First-principles data

At the LDA level, NbTiS3Te (space group P3m1) shows an enthalpy of formation of -1.11 eV per atom.
According to PBEsol, Cs2LiAg3F6 (space group C2) has an enthalpy of formation of -1.79 eV per atom.
At the HSE06 level, Mg2PtPd (space group P4/mmm) shows a density of states within about 0.2 eV of the Fermi energy of 0.178 states/eV per atom and an average band velocity magnitude at EF of 13.41 10⁵ m/s.
According to MS-PBEl, CaLa2Zn (space group P4/mmm) has a density of states within about 0.2 eV of the Fermi energy of 1.065 states/eV per atom and an average band velocity magnitude at EF of 2.472 10⁵ m/s.
According to r²SCAN, CdZn2Ga (space group P4/mmm) has an enthalpy of formation of 0.12 eV per atom.
According to PBEsol, AgCuAl2 (space group Pmmm) has an enthalpy of formation of -0.10 eV per atom.
At the MACE-MPA-0 (machine-learned potential) level, Ge4SiC3 (space group P3m1) (remark: without LO-TO splitting) shows a highest phonon wavenumber at q = 0 (without LO–TO splitting) of 717 cm^-1.
At the MACE-MPA-0 (machine-learned potential) level, BeHgZn2S4 (space group R3m) shows an enthalpy of formation of -0.63 eV per atom.